Simulation summary

* InGaZnO4 in a low-density amorphous state at 4.75 g/cm³, In atom (bonded to 6 O and 1 H; to 6 O without the defect; 2.27 Å from the defect) at interstitial H (charge -1; as H on metal; nearest metals In at 1.9 Å, Zn at 1.9 Å, In at 2.3 Å, Ga at 3.1 Å and In at 3.3 Å): DFT-r2SCAN (remark: such values missed their lab check, which had only other elements; a learned potential made the glass; usually not the lowest form at this charge; includes a lasting rearrangement of the glass) quadrupole coupling C_Q of ¹¹⁵In -263 MHz, field-gradient asymmetry η 0.36
* SiO2 (P3_121), α-quartz structure, in shear on (01-11) along [-12-1-3], other stresses relaxed: DFT-r2SCAN (remark: the indices depend on the axes' setting, which may be turned 180° about c from the usual one) strain energy (at 21% shear strain) 55.6 meV/atom, strain energy (at 24.5% shear strain) 77.5 meV/atom, strain energy (at 28% shear strain) 104.4 meV/atom, strain energy (at 31.5% shear strain) 136.4 meV/atom, strain energy (at 35% shear strain) 173.6 meV/atom, strain energy (at 38.5% shear strain) 216.0 meV/atom
* bare Ru(0001), C atom (in C5H5; bonded to H and 2 C, and to 2 Ru of the surface) of the adsorbed product of the step RuCp2 → Ru(C5H5)* + C5H5*, coverage 0.99 per nm²: r2SCAN on r2SCAN+rVV10 geometries (remark: the product may have lower forms) Bader charge of C (ground state) -0.19 e, Bader charge of C (with the core hole, counting its charge) -1.19 e, adsorbate's gain of Bader electrons with the core hole (which overstates the charge transfer) 0.84
* m-HfO2, magnesium on the hafnium site, net spin 0 μB at charge 0 and 1 μB at charge -1: DFT-HSE06 (remark: one charge is never the lowest (negative U); from an extrapolated curve; such values missed their lab check) relaxation energy (charge 0, from the geometry of charge -1) 2.66 eV